{"formula": "Au4GeBi2S", "sg": "I4/mmm", "xc": "PBEsol", "heat of formation [eV/atom]": 0.07}
{"formula": "Nb₂Ru", "sg": "P4/mmm, No. 123", "xc": "HISS", "calculated energy band gap [eV]": 0.00}
{"formula": "Nb₂TiSiC₄", "sg": "P3m1, No. 156", "case": "uniaxial [11-20] strain of +2.4%", "xc": "SevenNet-l3i5 (machine-learned potential)", "lowest optical-branch frequency at the BZ center (negative for an imaginary mode) [cm⁻¹]": 87.11}
{"formula": "RhAl₂In", "sg": "I-4m2, No. 119", "xc": "PBEsol", "remark": "without LO-TO splitting", "top zone-centre optical mode [cm⁻¹]": 304}